First-principles data

DFT (LDA) gives BaMg2S3 (P-3m1) an electron effective mass of 0.48 m0.

DFT (LDA) gives half-Heusler HfRhBi an electron effective mass of 0.20 m0.

DFT-HSE06 gives MgCoMn3O8 (P63mc) (remark: not the ground state) an electron effective mass of 0.90 m0.

DFT (LDA) predicts that BaSrTlTaO6 (F-43m) has an electron effective mass of 0.36 m0.

r2SCAN+rVV10 gives YSc2Ga3N6 (P-3m1) an electron effective mass of 0.34 m0.

r2SCAN+D3(BJ) predicts that Ag2AsOF5 (Imm2) has an electron effective mass of 0.54 m0.

DFT-PBEsol predicts that K2YBiSe4 (P2/m) (remark: doubtful) has an electron effective mass of 0.32 m0.

DFT-r2SCAN predicts that AlInGa2S4Se2 (P1) has an electron effective mass of 0.24 m0.

TASK gives Cs2RbBi3Te2SSe3 (P1) an electron effective mass of 0.25 m0.

PBEsol+D3 gives AuInI4 (I-4) an electron effective mass of 0.29 m0.

DFT-r2SCAN predicts that BaAlGaTe4 (P-42m) has an electron effective mass of 0.29 m0.

DFT-PBEsol predicts that SnPbSi2O8 (P2/m) has an electron effective mass of 0.23 m0.

MS-B86bl predicts that Ca4PBiBrCl (P2/m) (remark: doubtful) has an electron effective mass of 0.55 m0.

MGGAC predicts that NaIrSe2 (R3m) has an electron effective mass of 0.35 m0.

HSE06+D3(BJ) predicts that HSbS2 (C2/m) has an electron effective mass of 0.37 m0.

AM05 gives MgAs2O6 (P-31m) an electron effective mass of 0.37 m0.